Computed values

Ti6Cd2P (space group P-62m)
functional: PET-OMat-S (machine-learned potential)
K0: 101 GPa

Ge3Si3N8 (space group C2)
functional: PET-MAD-S 1.6+D3(BJ) (machine-learned potential)
K0: 246 GPa